| Formula | Symmetry | Case | Functional | Lowest zone-center optical phonon frequency (negative if imaginary) [cm^-1] |
|---|---|---|---|---|
| LiC₂O₂ | C2/m, monoclinic | +2% biaxial strain in the (010) plane | PBEsol | 86.98 |